a-SiO2 with an OH site density of 4.1 sites/nm², reaction O-H* + SiMe2(NMe2)2 → O-SiMe2(NMe2)* + HNMe2 (SiMe2(NMe2)2 = bis(dimethylamino)dimethylsilane), 1.45 nm² periodic slab model | r²SCAN+rVV10 (remark: not checked against measurements; one patch of a glass that a learned potential made; the slab has a lower form) | reaction energy to the adsorbed products, relative to the separated reactants -1.69 eV | net reaction energy with reactants and products at infinite separation -1.28 eV | reaction energy for desorption of the gaseous product 0.41 eV
the reaction HI* → H* + I* on Al-terminated Al3Ti(110) | RPBE//rev-vdW-DF2 (remark: not checked against measurements) | surface reaction energy ΔE, each adsorbate in its own cell -1.28 eV
surface reaction SiCl2N(CH3)2(a) → N(CH3)2(a) + SiCl2(a) over Si-terminated IrSi(011) (axes b < a < c) | r²SCAN+rVV10//rev-vdW-DF2 (remark: not checked against measurements) | surface reaction energy ΔE, each adsorbate in its own cell 0.25 eV
Cu(111) (clean surface), reaction [CH3S]* + HfCl4 → Cl* + [CH3S]HfCl3 at a full inhibitor layer of methanethiol (bound by MeSH → CH3S* + ½ H2; 6.1 per nm²), 1.48 nm² periodic slab model | optB88-vdW//r²SCAN+rVV10 (remark: not checked against measurements; the separated products may be too high) | net reaction energy with reactants and products at infinite separation 0.80 eV
CH3C(CH2)CH3* → CH3C(CH2)CH2* + H* on Mo(321) | r²SCAN+rVV10//rev-vdW-DF2 (remark: not checked against measurements) | surface reaction energy ΔE, each adsorbate in its own cell -1.04 eV
CH3CCHCCH3* → CH3CCH* + CH3C* on Al/Ni-terminated NiAl(110) | rev-vdW-DF2 (remark: not checked against measurements) | surface reaction energy ΔE, each adsorbate in its own cell -0.23 eV
the reaction CH3C* → CH2C* + H* on Ir(211) | optB88-vdW//rev-vdW-DF2 (remark: not checked against measurements) | surface reaction energy ΔE, each adsorbate in its own cell -0.09 eV
the reaction CCHCHCHC* → CHCHCHC* + C* on Si/Ti-terminated C54-TiSi2(131) (axes a < b < c) | rev-vdW-DF2 (remark: not checked against measurements; the surface itself rearranges) | surface reaction energy ΔE, each adsorbate in its own cell 0.32 eV
a-HfO2 with an OH site density of 6.7 sites/nm², reaction Hf(NMe2)4 → HfC8H24N4(H)* (in which the surface's O-H bond parts, with what it took from the surface in brackets; Hf(NMe2)4 = tetrakis(dimethylamido)hafnium) at a full inhibitor layer of trimethoxy(phenyl)silane (bound by SiPh(OMe)3 + H* → SiC8H11O2* + CH4O; 2.5 per nm²), less one molecule per cell,, 1.19 nm² periodic slab model | rev-vdW-DF2//r²SCAN+rVV10 (remark: not checked against measurements; a product has no bond to the surface, and might desorb; one patch of a glass that a learned potential made; the reference layer relaxed to a lower form) | reaction energy to the adsorbed products, relative to the separated reactants -0.36 eV
WOCl4* → WOCl3* + Cl* on W(110) | r²SCAN+rVV10//rev-vdW-DF2 (remark: this method puts whole depositions too far uphill) | surface reaction energy ΔE, each adsorbate in its own cell -1.28 eV
the reaction Co(cyclo[CCHCHCHCH])* → Co* + cyclo[CCHCHCHCH]* on Co(0001) | rev-vdW-DF2 (remark: this method puts whole depositions too far uphill) | surface reaction energy ΔE, each adsorbate in its own cell 0.63 eV
reaction AlH2(Cp)* → AlH(Cp)* + H* on Al/Rh-terminated RhAl(110) | optB88-vdW//rev-vdW-DF2 (remark: this method puts whole depositions too far uphill) | surface reaction energy ΔE, each adsorbate in its own cell 0.01 eV
the reaction cyclo[CH2CH2CH2CH2CH]* → cyclo[CH2CH2CH2CHCH]* + H* on Si-terminated TiSi(210) (axes b < c < a) | rev-vdW-DF2 (remark: not checked against measurements) | surface reaction energy ΔE, each adsorbate in its own cell 0.17 eV
the reaction HMe-amd* → Me-amd* + H* on Al-terminated RuAl(100), HMe-amd: N,N'-dimethylacetamidine, Me-amd: N,N'-dimethylacetamidinate | optB88-vdW//rev-vdW-DF2 (remark: not checked against measurements) | surface reaction energy ΔE, each adsorbate in its own cell -0.75 eV
the reaction PF2* → PF* + F* on Al/Co-terminated CoAl(110) | RPBE//rev-vdW-DF2 (remark: not checked against measurements) | surface reaction energy ΔE, each adsorbate in its own cell 0.17 eV
the reaction CH3CHCHCH* → CH3CCHCH* + H* on Si-terminated PtSi(011) (axes b < a < c) | rev-vdW-DF2 (remark: not checked against measurements) | surface reaction energy ΔE, each adsorbate in its own cell 0.12 eV